Calculated properties

| Crystal | Symmetry | Theory | net magnetization [μB/atom] |
|---|---|---|---|
| MgCdZn2Te4 | I-42m | HSEsol | 0.00 |